{"formula": "substitutionally In-doped MgZnO2 (Pmc21, 12.5% of Zn sites, 2.6×10²¹ cm⁻³)", "case": "ordered alloy, periodic array of neutral dopants, at the undoped r2SCAN lattice, site symmetry m", "xc": "DFT-r2SCAN", "remark": "not checked against measurements", "mean nearest-neighbor distance of In [Å]": 2.096, "shortest nearest-neighbor distance of In [Å]": 2.086, "longest nearest-neighbor distance of In [Å]": 2.112, "displacement of In from the lattice site [Å]": 0.04, "mean nearest-neighbor distance of the replaced atom in the undoped host [Å]": 1.982}